formula & symmetry & system & theory & remark & result \\
\hline
ZrAuCuSn & F-43m & - & HSE06 & - & lowest zone-center optical phonon frequency (negative if imaginary) 98.99 cm⁻¹ \\
tetragonal lithium silver gallium selenide (LiAgGa$_2$Se$_4$) & I$\bar{4}$, #82 & - & PBEsol & - & lowest zone-center optical phonon frequency (negative if imaginary) 42.26 cm⁻¹ \\
Hf2SnS2Se4 & P3m1 & - & rVV10 & - & lowest zone-center optical phonon frequency (negative if imaginary) 17.55 cm⁻¹ \\
Ca2CoNiIn4 & Amm2 & on the lattice of Ca2NiAuIn4 & MACE-MPA-0 (machine-learned potential) & - & lowest zone-center optical phonon frequency (negative if imaginary) 61.89 cm⁻¹ \\
SrAu4P2 & R-3m & - & PBEsol & - & lowest zone-center optical phonon frequency (negative if imaginary) -71.07 cm⁻¹ \\
rhombohedral In$_4$AlN$_2$Sb$_3$ & R3m, #160 & - & PBEsol & - & lowest zone-center optical phonon frequency (negative if imaginary) 20.77 cm⁻¹ \\
orthorhombic intermetallic La$_2$Pt$_4$ZnAg$_3$ & C222, #21 & +2% (100) biaxial strain, out-of-plane dimension fixed & SevenNet-l3i5 (machine-learned potential) & - & lowest zone-center optical phonon frequency (negative if imaginary) 30.33 cm⁻¹ \\
orthorhombic barium magnesium sulfide (BaMg$_2$S$_3$) & Immm, #71 & - & PET-OMAD-S (machine-learned potential) & - & lowest zone-center optical phonon frequency (negative if imaginary) 70.37 cm⁻¹ \\
NaBiO2 & C2/c & - & PBEsol & - & lowest zone-center optical phonon frequency (negative if imaginary) 74.62 cm⁻¹; average κ$_L$ at 300 K 2.049 W/(m·K); direction-averaged lattice contribution to the thermal conductivity at 300 K with every element isotopically pure 2.050 W/(m·K) \\
orthorhombic B$_4$AlSb$_3$As$_2$ & Imm2, #44 & - & r2SCAN & - & lowest zone-center optical phonon frequency (negative if imaginary) 60.10 cm⁻¹ \\
hexagonal YHAt$_2$ & P6$_3$/mmc, #194 & - & PET-MAD-S 1.6+D3(BJ) (machine-learned potential) & - & lowest zone-center optical phonon frequency (negative if imaginary) 15.53 cm⁻¹ \\
tetragonal AgCu$_2$SbO$_4$ & I$\bar{4}$2m, #121 & - & SevenNet-l3i5 (machine-learned potential) & doubtful: it relaxed to a cell whose proportions differ from the given one's by over 8% & lowest zone-center optical phonon frequency (negative if imaginary) -48.00 cm⁻¹ \\